First-principles data

compound, system, theory, remark, tr(ε_∞)/3
lanthanum-doped tetragonal ZrO₂ (space group P42/nmc) with La on 6.25% of its cation sites and compensating vacancies on 1.56% of its O sites, "lattice-matched to the polar phase's (111) plane under 0% biaxial strain, own minimum-energy orientation, cation disorder from a single Zr₃₀La₂O₆₃ SQS", DFT-PBEsol, not checked against measurements, 5.50